Calculations on SrPbHfTiO6 (No. 47) with PBEsol (remark: doubtful: the cell and its end members may not have kept one structure) yield a ΔH_mix relative to Sr2HfTiO6 (P4/mmm) and Pb2HfTiO6 (P4/mmm) of -0.794 meV atom⁻¹.
Calculations on TiSi (Fm-3m) with PBE yield a V/N of 16.5 Å³ per atom.
Calculations on the neutral vacancy in trigonal Se (No. 154) (27-atom cell, from the pure elements) with PBEsol+D3 (remark: doubtful: it includes the strain energy of another functional's geometry) yield a defect formation energy of 1.50 eV.
With PBE, we obtain for a (0001)-oriented surface of hexagonal La2O3 (6.0 Å film) a theoretical direct gap Eg,dir of 4.005 eV. When La2O3 (C-form, Ia-3) is measured, the optical gap is 5.6 eV (film, onset of strong absorption, UV absorption edge).